Al6Fe4MnRe [C2/m] by GGA-PBEsol (remark: doubtful: the cell and its end members may not have kept one structure) => mixing energy relative to MnFe2Al3 and ReFe2Al3 in the Cmmm structure 6.634 meV per atom